We ran r2SCAN+U on Sr3NiScO6 (strontium nickel scandium oxide) (C2/c) and found that its pressure coefficient of the band gap dE_g/dP is -0.2 meV/GPa, its calculated band-gap deformation potential dE_g/d ln V is 0.02 eV, its calculated a_V (lowest direct gap) is -0.03 eV, its fractional change in magnetic moment per fractional change in volume is 0.91 and its bulk modulus B is 121 GPa.

We ran r²SCAN on perovskite SnSrO3 (Pnma) and found that its pressure coefficient of the band gap dE_g/dP is 67.2 meV/GPa, its calculated band-gap deformation potential dE_g/d ln V is -10.9 eV, its calculated a_V (lowest direct gap) is -11.0 eV and its bulk modulus B is 162 GPa.

We ran r²SCAN on AgCu4F7 (silver copper fluoride) (Imm2) and found that its pressure coefficient of the band gap dE_g/dP is -28.1 meV/GPa, its calculated band-gap deformation potential dE_g/d ln V is 1.43 eV, its calculated a_V (lowest direct gap) is 1.19 eV, its fractional change in magnetic moment per fractional change in volume is 0.83 and its bulk modulus B is 50.7 GPa.

We ran r2SCAN+rVV10 on Na3InS3 (sodium indium sulfide) (C2/c) and found that its pressure coefficient of the band gap dE_g/dP is 35.6 meV/GPa, its calculated band-gap deformation potential dE_g/d ln V is -0.98 eV, its calculated a_V (lowest direct gap) is -0.98 eV and its bulk modulus B is 27.5 GPa.